r²SCAN predicts that trigonal CaGe2S2 in P-3m1 has a G-modulus of 31 GPa and an elastic modulus of 78 GPa.
r²SCAN gives tetragonal MnN4 in I4_1/amd an enthalpy of formation of 0.1 eV/atom.
r2SCAN+rVV10 predicts that tetragonal Sr2SbS2 in P4/nmm has a volume per atom of 28 Å³/atom.
r²SCAN gives Gd2LuMg2Si3O11N in I-4 a ρ_calc of 6.09 g/cm³, a decomposition energy (negative if stable) of 26 meV per atom and a cohesive energy per atom of 6.49 eV/atom.
r2SCAN+rVV10 predicts that the (101) surface of tetragonal Mg3Li2F8 in P4_32_12 (remark: perhaps lowered by a distortion) has a γ_surf of 0.5 J/m^2.
HSE06 predicts that monoclinic Er3TbBr6 in P2/m (remark: 4f levels left out) has a computed minimum vertical gap between the valence and conduction bands of 1.30 eV.
r²SCAN predicts that the (10-11) surface of hexagonal BiSm2Sb in P6_3/mmc has a γ_surf of 0.9 J/m^2.
r²SCAN predicts that orthorhombic TaTi4N5 in Immm has a volume per atom of 10 Å³/atom.
r2SCAN+D3 predicts that monoclinic SnZrCa2N4 in P2/c has a ρ_calc of 5.49 g/cm³ and a decomposition energy (negative if stable) of 51 meV per atom.
GGA-PBEsol gives Hf2Zr3Ge5 in R-3m a G-modulus of 46 GPa and an elastic modulus of 124 GPa.
r²SCAN predicts that orthorhombic RhNi5Zr2 in Amm2 has a bulk modulus B of 191 GPa.
GGA-PBEsol predicts that cubic Ti4LiS8 in F-43m has an enthalpy of formation of -1.4 eV/atom.
r²SCAN gives Mg2IrO4 in Imma a magnetic moment per atom of 0.0 μ_B/atom.
GGA-PBEsol gives cubic ZnCu6Na4P16 in I-43m a bulk modulus B of 85 GPa.
r²SCAN predicts that orthorhombic bismuth niobate has a magnetic moment per atom of 0.0 μ_B/atom.
r²SCAN gives tetragonal BiAl2Ti4 in P4/nmm a G-modulus of 43 GPa and an elastic modulus of 112 GPa.